DFT results

r2SCAN with the gap of HSE06, with independent particles predicts that Hf3TiO2N4 (space group Ibca) (gap: HSE06, wavelength: 2000, pitch: 900, height: 1000) has an index of refraction of the film at 2000 nm of 2.67 and an optical constant k of the film at 2000 nm of 0.00.